Crystal; Space group; System; Functional; Result
Sc2VO4; C2/m; temperature: 300; Boltzmann equation in r2SCAN+U; "mean width of the phonons, as a share of their frequency, at 300 K by the Boltzmann equation in r2SCAN+U 1.10 %; share of the lattice thermal conductivity that is tunnelling between modes at 300 K by the Boltzmann equation in r2SCAN+U 1.00 %"
cadmium telluride (CdTe); -; -; r2SCAN+rVV10, for one domain at 0 K; size of the longitudinal piezoelectric coefficient d along c 0.0 pC/N